Calculated properties

crystal  system  theory  remark  lowest of the three principal elastic dipole components, charge +2, Fermi level pinned to the VBM (positive = lattice dilation) [eV]  intermediate principal value of the elastic dipole tensor (positive = expansive) for charge state +2, Fermi level at the VBM [eV]  most positive principal value of the elastic dipole tensor for charge state +2, Fermi level pinned at the VBM (positive for an expansive defect) [eV]
monoclinic HfO2  Ag at an interstitial site, in its lowest form at each charge  DD-r²SCAN  the supercell may bias an open shell's anisotropy; not checked against measurements  5.9  17.4  20.4